{"formula": "Cu2WS2Se2", "sg": "P2", "xc": "PET-OMat-S+D3(BJ) (machine-learned potential)", "remark": "without LO-TO splitting", "highest-frequency Γ mode without LO–TO splitting [cm⁻¹]": 440}
{"formula": "CoAg", "sg": "#129", "xc": "PBEsol", "remark": "without LO-TO splitting", "highest-frequency Γ mode without LO–TO splitting [cm⁻¹]": 271}
{"formula": "MgLu", "sg": "#187", "xc": "PET-MAD-S 1.6 (machine-learned potential)", "remark": "without LO-TO splitting", "highest-frequency Γ mode without LO–TO splitting [cm⁻¹]": 215}
{"formula": "ordered InP₀.₅Sb₀.₅", "sg": "#156", "xc": "MACE-MPA-0 (machine-learned potential)", "remark": "without LO-TO splitting", "highest-frequency Γ mode without LO–TO splitting [cm⁻¹]": 283}
{"formula": "LaNiBP", "sg": "#129", "xc": "MACE-MPA-0 (machine-learned potential)", "remark": "without LO-TO splitting", "highest-frequency Γ mode without LO–TO splitting [cm⁻¹]": 542}
{"formula": "Pb₆S₅Se", "sg": "#10", "xc": "MACE-MPA-0 (machine-learned potential)", "remark": "without LO-TO splitting", "highest-frequency Γ mode without LO–TO splitting [cm⁻¹]": 260}
{"formula": "ordered GeS₀.₅Se₀.₂₅Te₀.₂₅", "sg": "#8", "xc": "PBEsol", "remark": "without LO-TO splitting", "highest-frequency Γ mode without LO–TO splitting [cm⁻¹]": 236}
{"formula": "ordered Sn₀.₅Ge₀.₂₅Si₀.₂₅", "sg": "#160", "xc": "PET-OMat-S (machine-learned potential)", "remark": "without LO-TO splitting", "highest-frequency Γ mode without LO–TO splitting [cm⁻¹]": 322}